Y6MnBi2 (P-62m) by DFT-r2SCAN → net magnetization 0.15 μB/atom